Crystal, Symmetry, Method, Remark, Highest phonon wavenumber at q = 0 (without LO–TO splitting) [cm-1]
Cs2Pb2Br3I3, Cmmm, SevenNet-0 (machine-learned potential), without LO-TO splitting, 118
FeCoNi, #38, EAM (force field), without LO-TO splitting, 303